First-principles data

* Ag2 Cu9 Ir1 Ni3 in Cm, No. 8: GGA-PBEsol average distance from the Ir site to its 12 nearest neighbors 2.620 angstrom
* Ag4 Cu3 Ir1 in C2/m, No. 12: r²SCAN average distance from the Ir site to its 12 nearest neighbors 2.760 angstrom